When a free-standing (011) film of 8 cation layers cut from polar orthorhombic (Pca21) HfO2 (polar axis c, with 1 HCl taken up on each face per 37 Å² cell) is calculated with PBEsol on r2SCAN+rVV10 geometries (remark: not checked against measurements; includes the effect of the field from its faces' net charge; it may have no barrier to the lower form; only metastable), the surface excess energy per unit area relative to the parent crystal and gaseous HCl at 0 K, averaged over both sides is 0.791 J/m2 and the relative energy ΔE taking the bulk m-phase (P21/c) and isolated HCl at 0 K as zero is 289.1 meV per cation.

We ran HSE06 on r2SCAN geometries on an O atom (bonded to 3 In and 1 Ga at 1.85 to 2.25 Å) in amorphous In-Ga-Zn oxide (In:Ga:Zn = 3:2:1) (defect-free, quenched sample 1) (remark: such values missed their lab check; a learned potential made the glass) and found that its C_Q (e²qQ/h) of ¹⁷O is -2.82 MHz.

We ran r2SCAN on r2SCAN+rVV10 geometries on a C atom (in a molecule with no bond to the surface; bonded to H and 2 C) of intact adsorbed 2,2,6,6-tetramethyl-3,5-heptanedione (enol) on α-cristobalite SiO2(101) slab with single (Q3) silanols at a coverage of 4.9 nm⁻² (coverage 0.61 × 10¹⁴ cm⁻²) and found that its ground-state q_Bader(C) is 0.09 e, its QTAIM charge of C in the presence of the core hole, including the hole's charge is -1.28 e and its change in adsorbate Bader electron population from the ground state to the core-hole state (overestimates electron transfer) is 0.06.

When a vacancy on the In sublattice adjacent to Si substituting for Ga in InGaZnO4 (P2/m) (Ga and Zn ordered in rows, charge -1, spin 1/2, on the In site with 6 O at a mean 2.19 Å, about C1 symmetry, nucleus: In with 6 O at 2.09 to 2.25 Å, 2.24 Å from the atom with the most spin) is calculated with r2SCAN on HSE06 geometries, the C_Q(¹¹⁵In) is 148 MHz and the net spin within the atom's Voronoi cell is -0.006 electrons.

When HfCp(NMe2)3 adsorbed on bare CoSi2(111), ending in a Si-Co-Si trilayer (adsorbed without dissociation, 0.91/nm²) is calculated with rev-vdW-DF2 (remark: not checked against measurements), the E_ad (negative values indicate attraction to the surface) is -1.79 eV.

When the reaction S(g) → S(surface) on S-covered Cu(110) at a coverage of 5.6 S atoms/nm², starting from the clean surface (0.72 nm² supercell) is calculated with rev-vdW-DF2//r2SCAN+rVV10 (remark: r2SCAN+rVV10 missed its lab check), the average reaction energy from zero to this coverage is -4.86 eV.

When the (30-31)[1-210] symmetric tilt grain boundary in hcp Re is calculated with r²SCAN (remark: not checked against measurements; may depend on the cell's size), the ideal work of separation referenced to relaxed pristine surfaces is 5.13 J/m2.

When InGaZnO4 (R3m) with [W_In] = 7.7×10²⁰ cm⁻³ (6.25% of all In sites) (crystal with Ga and Zn in separate layers, periodic array of neutral dopants, at the undoped r2SCAN lattice, site symmetry 3m, no spin-orbit coupling) is calculated with TASK on r2SCAN geometries (remark: not checked against measurements; dopant states pin the Fermi level, so the carrier count is an estimate), the doping-induced shift of the lowest sublevel of the split conduction band edge (majority spin) is -0.046 eV, the spectral weight of the lowest sublevel of the split conduction band edge (majority spin) is 81 %, the doping-induced shift of the second-lowest majority-spin CBM sublevel is 0.289 eV and the spectral weight of the second-lowest level into which the conduction band edge splits (majority spin) is 18 %.

We ran PBEsol on Si (Fd-3m) (hydrostatic tensile loading) (remark: not checked against measurements) and found that its theoretical isotropic tensile strength σ_th (first peak in true stress) is 14.9 GPa and its mean linear strain ε_eng at σ_peak is 14 %.

When atomic F adsorbed on Al/Rh-terminated RhAl(110) is calculated with rev-vdW-DF2, the d_min(F–Al), adsorbate F to surface Al is 1.70 Å.

When gaseous SbHMe2⁺ (doublet, cation of: hydridodimethylantimony) is calculated with ωB97X-D3(BJ), the Hirshfeld atomic charge of Sb is 0.70 e, the partial charge (Hirshfeld) of the lone H on central Sb is 0.03 e, the Hirshfeld charge on each CH3 ligand is 0.13 e, the integrated spin density on the Sb atom (Hirshfeld partitioning) is 0.74, the spin population (Hirshfeld) of the terminal hydrogen attached to the central antimony is 0.05 and the spin population (Hirshfeld) of each Me ligand is 0.1.

When thermal ALD of RhSi on Si-terminated MnP-type RhSi(011) (axes b < a < c) from [RhCl(PF3)2]2, then SiHCl3, then H2 (doses: 10 Pa for 2 s then 100 Pa for 10 s then 100 Pa for 10 s, with 5 s purges) is calculated with a mean-field microkinetic model on rev-vdW-DF2 (worse than guessing on published processes) (remark: this model missed its lab check; growth from the precursor alone may be false; some by-products' volatility is assumed; saturation is unsure, as dense layers rebuild the surface; no growth of RhSi; that may be false, as this functional puts deposition too far uphill), the net growth per cycle (GPC) of Rh at 100 °C is 0.00 atoms/nm² and the net growth per cycle (GPC) of Si at 100 °C is 0.00 atoms/nm².

We ran PBEsol on wurtzite-type Al0.75Sc0.25N doped with magnesium on 2.08% of the cation sites and oxygen on 2.08% of the anion sites (fully relaxed, single Al35Sc12MgN47O SQS) and found that its longitudinal wave velocity along the c axis at constant electric displacement is 8.97 km/s.

When the reaction Si-CH3 + H2 → Si-H + CH4 of one molecule with one Si-CH3 bond in organosilicate glass (SiCOH) with two methyl groups to three Si (modelled as Si27C18O45H54) (at one 1.84 Å bond picked for a low transition state, with the attacked Si bonded to 3 O and 1 C, and the leaving C to 3 H and 1 Si at angles of 110°, 111° and 112° to the bond) is calculated with rev-vdW-DF2 on r2SCAN+rVV10 geometries (remark: the same calculation in r2SCAN+rVV10 missed its lab check on reaction energies; the glass is a bond-switching model), the ΔE_rxn (vs. free molecule + empty glass, by-product removed to the gas phase, negative = favourable) is 0.06 eV.

When the reaction Si-H + H2O → Si-OH + H2 of one molecule with one Si-H bond in amorphous hydrogenated silicon with 10 at.% hydrogen content (simulated as H12Si108) (mean of representative bonds, n = 3) is calculated with PBE0-D3(BJ) on r2SCAN+rVV10 geometries (remark: the same calculation in r2SCAN+rVV10 missed its lab check on reaction energies; a learned potential made the glass; some cells of the glass have a lower form), the ΔE_rxn (vs. free molecule + empty glass, by-product removed to the gas phase, negative = favourable) is -0.44 eV.

When Si–Si bond cleavage by water in the Si cluster model SiH(OH)2-SiH3 in the aqueous phase (neat H₂O, direct path not via an adduct, 3 added explicit H₂O) is calculated with ωB97M-V/SMD//B3LYP-D4 (remark: this method missed its lab check), the gas-phase ΔE_el part of the activation Gibbs energy at 25 °C is 77.7 kJ/mol, the contribution of implicit solvation to the free energy of activation at 25 °C is -35.6 kJ/mol, the ΔZPVE term in ΔG‡ (25 °C) is 6.4 kJ/mol, the thermal contribution to the activation enthalpy (excluding zero-point energy) at 25 °C is -3.3 kJ/mol and the entropy term (-TΔS) of the free energy barrier at 25 °C is 48.7 kJ/mol.

When PtBi2 (Pbca) (r2SCAN structure, axes a < b < c) is calculated with PBEsol + Boltzmann transport with a constant mean free path (remark: the same calculation in r2SCAN missed its lab check; without dispersion, so weakly bound layers or chains may lie too far apart), the effective carrier density derived from the magnitude of the averaged Hall coefficient at 295 K is 1.45 ×10²² cm⁻³ and the Hall mobility at 295 K divided by the mean free path in nm is 1.18 cm2/V·s.

We ran optB88-vdW//rev-vdW-DF2 on the reaction Mo(PhMe)2* + O* → Mo(PhMe)* + cyclo[C(CH3)(O)CHCHCHCHCH]* on Mo(110) (remark: this method puts whole depositions too far uphill) and found that its reaction energy with each species adsorbed separately is -1.38 eV.

We ran LAK on r2SCAN geometries on a Zn atom (bonded to 4 O and 1 H; to 4 O without the defect; 1.82 Å from the defect) at an O vacancy holding two H (charge +2; as one H on metal and a hydroxyl; the missing O was bonded to 2 Ga and 1 Zn; nearest metals Ga at 1.7 Å, Zn at 1.9 Å, Ga at 2.5 Å, Ga at 3.1 Å and In at 3.5 Å) in a-InGaZnO (In:Ga:Zn = 1:3:2) (remark: such values missed their lab check; a learned potential made the glass) and found that its nuclear quadrupole coupling constant C_Q of ⁶⁷Zn is 14.2 MHz.

We ran LC-ωPBE-D3(BJ)/SMD//B3LYP-D4 on the Si-O bond-breaking reaction of the SiON model cluster Si(NH2)3-OSiH3 by acid hydrolysis with H3O⁺ as the aqueous etchant (plus 3 explicit H2O, etchant conc. 1 M, proceeding associatively on a path other than the lowest found) (remark: this method missed its lab check) and found that its effective activation Gibbs energy at 25 °C (maximum rise above the lowest preceding minimum, reactants included) is 106.1 kJ/mol.

We ran HISS on V_O + 2 N (replacing 2 O beside the vacancy) near the a-InGaZnO4/a-SiO2 interface (model no. 2) (1.3 Å deep in a-InGaZnO4, measured from interface 2) (remark: one site in one model; the same calculation in HSE06 missed its lab check) and found that its thermodynamic charge-state transition energy (+2/0) measured from the valence band top of amorphous InGaZnO4 is 1.94 eV.

We ran RPBE-D3//r2SCAN+rVV10 on ZrCp(NMe2)3 adsorbed on bare Ge(100), with buckled dimers (p(2×2)) (adsorbed without dissociation, 0.78/nm²) (remark: the same calculation in r2SCAN+rVV10 missed its lab check) and found that its E_ad (negative values indicate attraction to the surface) is -1.33 eV.

When the reaction AlF* + H* → Al* + HF* on Al-terminated RuAl(100) is calculated with harmonic transition-state theory on optB88-vdW//rev-vdW-DF2 (remark: the same calculation in rev-vdW-DF2 missed its lab check on barriers; a lower path, on which other bonds change too, may exist; a lower minimum lies just before the saddle), the log10 of the forward rate constant in site⁻¹ s⁻¹ at 200 °C and unit coverages is -13.7, the log10 of the forward rate constant in site⁻¹ s⁻¹ at 300 °C and unit coverages is -8.9 and the log10 of the forward rate constant in site⁻¹ s⁻¹ at 400 °C and unit coverages is -5.6.

We ran rev-vdW-DF2 on CCC* on Ni(111) (remark: this method missed its lab check) and found that its formation energy referenced to gas-phase CH4 and H2 is 5.28 eV.

When electron-impact ion-pair formation from gas-phase ReO2Cl giving ReOCl⁺ and O⁻ is calculated with PBE0-D3(BJ)//ωB97X-D3(BJ) (remark: not checked against measurements), the reaction threshold energy from thermochemistry at 0 K is 14.14 eV.

When a Mo monomer on Os(0001) is calculated with r2SCAN+rVV10 (remark: this method missed its lab check on barriers), the activation energy for adatom hopping along the easiest direction is 0.617 eV.

When acetone adsorbed on bare (100) face of TiN (surface cell area 1.16 nm²) is calculated with r2SCAN+rVV10 (remark: not checked against measurements), the molecular adsorption energy, E(surface + molecule) − E(surface) − E(molecule) is -1.33 eV.

We ran one-shot HSE06 on r2SCAN+rVV10 orbitals and geometries on a vacuum-separated ZrO2 (101) slab containing 8 cation planes and constructed from the non-centrosymmetric orthorhombic structure (space group Pca2_1) (ε_biaxial = -3%, 1 OH⁻(ads) on P+ and 1 H⁺(ads) on P− per cell of area 35 Å², polar axis ∥ [001]) (remark: not checked against measurements; rough, as the bare film leaves this phase) and found that its H2O uptake energy of the bare film, normalised to the number of charge pairs placed on its faces (negative if favourable) is -2.286 eV.

We ran rev-vdW-DF2//r2SCAN+rVV10 on the reaction O-H* + Si2Cl6 → O-Si(SiCl3)Cl2* + HCl (first ligand exchange; SiCl3 = trichlorosilyl) on hydroxylated α-Al2O3(0001), with 15.3 bridging OH per nm² (1.37 nm² cell) (remark: not checked against measurements; other bonds change too) and found that its ΔE_rxn from the separated reactants to the separated products is -0.47 eV, its product-complex energy relative to the separated reactants (products adsorbed, not yet desorbed) is -1.12 eV and its desorption energy of the volatile product is 0.65 eV.

When the THF-loss channel leading to Ni(CO)3⁻ in gas-phase DEA to Ni(CO)3·THF (thf: tetrahydrofuran) is calculated with r2SCAN-D4//ωB97X-D3(BJ) (remark: not checked against measurements), the reaction threshold energy from thermochemistry at 0 K is -0.89 eV.

When H in an interstitial position adjacent to Al substituting for Si in β-Si3N4 (charge -1, spin 1/2, about Cs symmetry, nucleus: Si with 4 N at 1.70 to 1.75 Å, 3.0 Å from the atom with the most spin, mean of 2 alike) is calculated with r2SCAN on HSE06 geometries (remark: this charge is never the stable one), the net spin within the atom's Voronoi cell is 0.001 electrons.

We ran HSE06 on polar orthorhombic (Pca21) ZrO2 with Y on 3.12% of the cation sites and Nb on 3.12% of the cation sites (stress-free, one quasi-random Zr30YNbO64 cell) (remark: not checked against measurements) and found that its lattice parameter a is 5.274 Å, its unit-cell dimension along the b axis is 5.061 Å and its unit-cell parameter c is 5.088 Å.